DFT results

HSE06 run on Li5InTe3 in Cmcm finished: theoretical bandgap = 0.6 eV
r²SCAN run on Fe₂PdAu in P4mm, #99 finished: cell volume per atom = 14 Å³/atom